First-principles data

wurtzite AlN [P63mc], Se on N's site, charge 0, spin 1/2, about Cs symmetry, nucleus: Al with 4 N at 1.88 to 1.92 Å, 3.27 Å from the atom with the most spin | r²SCAN on HSE06 geometries | quadrupole coupling eQVzz/h of ²⁷Al -2.59 MHz | net spin on the atom (in its Voronoi cell) 0.012 electrons
alpha-Al2O3, Tc replacing Al (TcAl), charge +2, spin 1, about C1 symmetry, nucleus: Al with 6 O at 1.79 to 2.12 Å, 2.88 Å from the atom with the most spin | PBEsol on HSE06 geometries | quadrupole coupling eQVzz/h of ²⁷Al -3.68 MHz | net spin on the atom (in its Voronoi cell) 0.005 electrons